{"formula": "HfWMo2Si8 (hafnium tungsten molybdenum silicide)", "sg": "Cmmm", "case": "neutral vacancy on the Si sublattice (V_Si) (next to 1 Hf, 4 Mo and 5 Si), 24-atom cell, from the pure elements", "xc": "MACE-MPA-0 (machine-learned potential)", "formation energy [eV]": 1.9}
{"formula": "SrAuBi intermetallic", "sg": "P6_3/mmc", "case": "neutral vacancy on the Sr sublattice (V_Sr), 24-atom cell, from the pure elements", "xc": "MACE-MPA-0 (machine-learned potential)", "formation energy [eV]": 2.8}